First-principles data

## VNiP (space group P-62m, hexagonal), neutral vanadium-site vacancy, 27 atoms per supercell, pure elements as reference
SevenNet-l3i5 (machine-learned potential) results
E_f: 0.97 eV

## PbN2S2 (space group P2_12_12_1, orthorhombic), neutral S antisite on the Pb site, 40 atoms per supercell, pure elements as reference
DFT (LDA) results
remark: doubtful: it includes the strain energy of another functional's geometry
E_f: 1.92 eV

## LuSi (space group P21/m)
DFT-r2SCAN results
a: 4.136 angstrom
unit-cell parameter b: 3.749 angstrom
unit-cell edge length c: 5.518 angstrom
density: 8.501 g/cm^3
average nearest-neighbor distance: 2.667 angstrom
mean separation ⟨d⟩ between lutetium and its 7 closest neighbors: 2.917 angstrom
observed: LuSi (Cmcm): density 8.461 g/cm³ (X-ray)

## NbInS2 (space group P-6m2), (11-20) surface, 4.9 Å film
DFT-r2SCAN results
E_vac − E_F: 4.18 eV